{"formula": "Ba₃PtZrSe₃S₃", "sg": "Cc", "xc": "r2SCAN", "calculated electronic band gap [eV]": 1.7}
{"formula": "Cu₂SiTe₃ (010)", "sg": "Cmc2₁", "xc": "r2SCAN", "surface energy σ [J/m²]": 0.3}
{"formula": "MnSn(BO3)2", "sg": "R-3", "xc": "r2SCAN+U", "density [g/cm³]": 4.77, "E_compound − E_competing phases [meV per atom]": -22, "experimental value": "density 4.73 g/cm³ (tusionite, dolomite type, measured specific gravity)"}
{"formula": "CsK7Si8", "sg": "P23", "xc": "the study of doping limits (r2SCAN+rVV10, against HSE06's band edges)", "upper limit of the Fermi level under n-type doping, measured down from the CBM [eV]": 0.04}